Calculated properties

Within PBEsol on HSE06 geometries, the (Se_Si + Pt_Si) complex in Si (charge +1, spin 1/2, about C1 symmetry, nucleus: Pt with 3 Si at 2.32 to 2.34 Å and 1 Se at 2.52 Å, part of the defect and with the most spin) (remark: transition-metal guests' couplings missed their lab check; sensitive to the k-mesh; rough, as it's sensitive to the k-mesh; the orbital term is left out, and may be large) is found to have an anisotropic ¹⁹⁵Pt hyperfine coupling constant b (A∥ = a + 2b) of 137 MHz.